Hf₂ZrRu₃Ge₂Si [No. 38] by MACE-MPA-0 (machine-learned potential) => E_f -0.86 eV per atom